[HSE06] wurtzite aluminium nitride [P6_3mc, No. 186], N antisite on the Al site (NAl), charge +1, spin 1/2, about Cs symmetry, nucleus: Al with 4 N at 1.85 to 1.98 Å, 2.8 Å from the atom with the most spin, mean of 2 alike: quadrupole coupling eQVzz/h of ²⁷Al = 8.61 MHz, field-gradient asymmetry η = 0.29, net spin on the atom (in its Voronoi cell) = 0.017 electrons, net s spin on the atom (in its PAW sphere) = 0.004 electrons, net p spin on the atom (in its PAW sphere) = 0.007 electrons, net d spin on the atom (in its PAW sphere) = 0.003 electrons
[PBEsol on HSE06 geometries] α-Al2O3 [R-3c], Zn on Al's site, charge +1, spin 1, about C3 symmetry, nucleus: Al with 6 O at 1.84 to 1.99 Å, 1.99 Å from the atom with the most spin: quadrupole coupling eQVzz/h of ²⁷Al = 3.77 MHz, net spin on the atom (in its Voronoi cell) = -0.004 electrons